Calculated properties

Compound	Space group	Method	Adsorption energy of C by RPBE [eV]
Zr2Zn3Al	#25	RPBE	1.19